Computed values

triclinic ZrCaSiGeO₇ [#1] was studied in DFT-r2SCAN, where its effective mass of electrons equals 0.57 m_e.
Within optB88-vdW, monoclinic BiLaNa₂TeS₃ [#6] (remark: doubtful) is found to have an effective mass of electrons of 0.27 m_e.
tetragonal Ge₅S₂Se₃ [#139] was studied in BEEF-vdW (remark: doubtful: the gap is so narrow that the bands may be inverted), where its effective mass of electrons equals 0.17 m_e.
monoclinic tin tungsten molybdenum sulfide SnWMoS₆ [#8] was studied in SCAN+rVV10 (remark: doubtful), where its effective mass of electrons equals 0.97 m_e.
Within LDA (VWN), rhombohedral strontium tin sulfide SrSnS₃ [#167] is found to have an effective mass of electrons of 0.50 m_e.
rhombohedral lithium lutetium sulfide LiLuS₂ [#166] was studied in mTASK, where its effective mass of electrons equals 0.42 m_e.
YSO [Cmce] was studied in DFT-PBEsol (remark: doubtful), where its effective mass of electrons equals 0.51 m_e.
Within DFT-HSE06, cubic zirconium ruthenium iron germanide ZrRuFeGe [#216] (remark: doubtful) is found to have an effective mass of electrons of 1.24 m_e.